Simulation summary

PBE0-D3(BJ)//ωB97X-D3(BJ) gives the exit-channel complex of the gas-phase GaF₃ + AlH(CH₃)₂ → GaHF₂ + Al(CH₃)₂F ligand exchange (singlet) (remark: not checked against measurements) an enthalpy minus the summed enthalpies of the isolated reactants, all at 298 K of -314.0 kJ mol⁻¹.